Compound & Space group & Case & Method & Length of lattice vector a [Å] & Lattice parameter c [Å] & Density [g/cm3] & Mean nearest-neighbour distance [Å] & ⟨d⟩ from the V site to its 6 NNs [Å] \\
\hline
NbVK$_{2}$S$_{6}$ & P4/m & at 6 GPa & DFT-PBE & 6.453 & 4.794 & 3.447 & 2.457 & 2.320 \\